Calculated properties

Li6BiSb (lithium bismuth antimonide) [P4/mmm, tetragonal], 1/1 superlattice / HSE06 / calculated electronic band gap: 0.83 eV
intermetallic WPt3 [P4/mmm, tetragonal] / HSE06 / calculated electronic band gap: 0.00 eV
TiZrGe2As2 [P4mm, tetragonal] / HSE06 / calculated electronic band gap: 0.00 eV
Tl2SiSe3 [P-1, triclinic] / HSE06 / calculated electronic band gap: 2.23 eV [lab value: Tl2SiSe3 (phase not stated): band gap = 2.1 eV]